DFT results

SrCa2O3 [P-3m1]
functional: r2SCAN meta-GGA
theoretical density: 4.02 g cm⁻³
ΔE vs. competing phases: 25 meV atom⁻¹
energy of cohesion: 5.52 eV atom⁻¹

Ag1 Ga1 Hg2 S4 [I-42m, No. 121]
functional: r²SCAN+rVV10
theoretical density: 6.29 g cm⁻³
ΔE vs. competing phases: 24 meV atom⁻¹
energy of cohesion: 2.91 eV atom⁻¹

O3 Sr1 [Aea2, No. 41]
functional: r2SCAN meta-GGA
theoretical density: 3.95 g cm⁻³
ΔE vs. competing phases: 71 meV atom⁻¹
energy of cohesion: 4.09 eV atom⁻¹

cinnabar (HgS) [P3121]
functional: r²SCAN+rVV10
theoretical density: 8.11 g cm⁻³
ΔE vs. competing phases: -158 meV atom⁻¹
energy of cohesion: 2.15 eV atom⁻¹
lab value: density = 8.1 g/cm³ (trigonal, red, 293 K); HgS (phase not stated): cohesive energy = 2.04 eV per atom (298 K)

CaMgS2 [R-3m]
functional: r²SCAN+rVV10
theoretical density: 2.66 g cm⁻³
ΔE vs. competing phases: 27 meV atom⁻¹
energy of cohesion: 4.61 eV atom⁻¹

scheelite TmVO₄
functional: r2SCAN meta-GGA
theoretical density: 6.94 g cm⁻³
ΔE vs. competing phases: 22 meV atom⁻¹

1T-TiTe2 [P-3m1]
functional: vdW-DF-cx
theoretical density: 6.52 g cm⁻³
ΔE vs. competing phases: -26 meV atom⁻¹
DOS at E_F: 0.50 per eV per atom
lab value: density = 6.24 g/cm³

TlHf3S6 [P-3m1]
functional: r2SCAN meta-GGA
theoretical density: 6.58 g cm⁻³
ΔE vs. competing phases: 9 meV atom⁻¹
energy of cohesion: 5.53 eV atom⁻¹
DOS at E_F: 0.26 per eV per atom